Calculations on the reaction Ru(tmm)(CO)3 → Ru(CO)3* + tmm* (Ru(tmm)(CO)3 = tricarbonyl(trimethylenemethane)ruthenium) at a full inhibitor layer of (dimethylamino)trimethylsilane (bound by SiMe3(NMe2) → SiC5H14N* + ½ H2; 1.9 per nm²), less one molecule per cell, on bare copper(110) (1.08 nm² of surface per supercell) with optB88-vdW//r²SCAN+rVV10 (remark: not checked against measurements; from a constrained structure, not a true saddle) yield a ΔE_TS (vs. separated reactants) of -0.68 eV, an E_TS − E_IS, with the adsorbed state as initial state (IS) of 0.78 eV and a ΔE‡ shift of the TS level by the inhibitor (inhibited − uninhibited, best site on each) of 1.09 eV.
Calculations on tetrakis(ethylmethylamido)hafnium adsorbed on a full inhibitor layer of butanethiol (bound by BuSH → C4H9S* + ½ H2; 6.1 per nm²), less one molecule per cell, on bare tungsten(110) (1.48 nm² of surface per supercell) with r²SCAN+rVV10 (remark: the reference layer relaxed to a lower form) yield a shortest H···H distance between the molecule and an inhibitor of 2.24 Å, a vertical distance of the precursor's Hf above the undisturbed layer's highest heavy atom of 3.6 Å and a Q_Bader(adsorbate) of 0.01 e.